Simulation summary

crystal & system & functional & result \\
\hline
CH$_3$ adsorbed on C$_2$H$_5$-precovered Ru(0001) with 5.9 C$_2$H$_5$ per nm² & 1.02 nm² cell & rev-vdW-DF2 & shortest bond from adsorbate C to surface Ru 2.14 Å; C-H bond length within the adsorbate 1.10 Å \\
cyclo-C(CHC)CHCHCHCH adsorbed on the Al/Ru-terminated RuAl(110) surface & - & rev-vdW-DF2 & shortest bond from adsorbate C to surface Ru 1.91 Å; shortest bond from adsorbate C to surface Al 2.37 Å; longest C-C bond length within the adsorbate 1.49 Å \\